Simulation summary

Compound & Symmetry & Functional & Formation energy [eV per atom] \\
\hline
IrKSi & P4/nmm, tetragonal & optB86b-vdW & -0.42 \\
In6TeO12 & R-3 & r²SCAN & -1.72 \\
Rh$_4$GeAs$_3$ & Pm, monoclinic & r²SCAN & -0.57 \\
Ca$_{10}$As$_4$O$_3$ & I4/mmm, tetragonal & r²SCAN+rVV10 & -1.89 \\
LuYO$_4$ & P3m1, trigonal & HSE & -2.93 \\
MgLiP & P-43m, cubic & r²SCAN & -0.88 \\
ordered Zr$_{0.25}$Ti$_{0.75}$N & Cmmm, orthorhombic & r²SCAN & -1.89 \\
Nb$_2$Cs$_3$Cl$_9$ & P6$_3$/mmc, hexagonal & r²SCAN+rVV10 & -2.01 \\